When a Cr substitutional on Si in α-quartz SiO2 (M_tot = 2 μ_B at q = 0, M_tot = 3 μ_B at q = -1) is calculated with HISS (remark: such barriers missed their lab check, and real ones can be far lower), the Marcus activation energy for electron capture by the defect in charge state 0 is 0.73 eV, the classical activation energy for hole capture at charge -1, from the CC diagram is 2.07 eV and the Marcus barrier for hole capture in charge state -1 is 1.54 eV.
We ran DFT (r2SCAN) on an O atom (bonded to 1 Ga and 2 Zn; 3.91 Å from the defect) at interstitial H (charge -1; as a hydroxyl; nearest metals Zn at 2.3 Å, Zn at 2.6 Å, In at 2.9 Å, In at 3.0 Å and In at 3.3 Å) in low-density a-InGaZnO4 model with ρ = 5.24 g·cm⁻³ (remark: not checked against measurements; a learned potential made the glass; metals trap two of the electrons, and in HSE06 such forms are almost never as stable as charge +1; without the cell's charged background, about 0.2 eV higher per unit of positive charge; with the core hole its sign may differ) and found that its initial-state O 1s core-level binding energy shift relative to the O average in the defect-free film is -0.32 eV and its initial-state oxygen 1s core-electron binding energy minus that of the same atom without the defect is -0.01 eV.
When Al on Hf's site next to interstitial H in monoclinic HfO2 in P21/c (net spin 1 μB at charge -1 and 0 μB at charge -2, in a metastable form at charge -1) is calculated with DD-r²SCAN (remark: one charge is never the lowest (negative U); it has rearranged away from the named sites; one vibration describes it poorly; such barriers missed their lab check, and real ones can be far lower), the electron capture barrier E_b (classical, CCD, initial charge state q = -1) is 0.35 eV and the Marcus activation energy for electron capture by the defect in charge state -1 is 0.28 eV.
We ran RPBE//rev-vdW-DF2 on RuCp2 adsorbed on Ru(0001) precovered with 1.9 (Cp) per nm² (A = 1.59 nm²) (remark: the same calculation in rev-vdW-DF2 missed its lab check on clean surfaces) and found that its E_ads (negative if bound) is 0.36 eV.